monoclinic ZrO2, Ti_{Zr} center, charge +1, spin 1/2, about C1 symmetry, nucleus: Zr with 7 O at 2.04 to 2.26 Å, 2.26 Å from the atom with the most spin by DD-PBE0 on HSE06 geometries (remark: not checked against measurements; a lower, rearranged state exists) -> ⁹¹Zr nuclear quadrupole coupling constant (NQCC) -37.7 MHz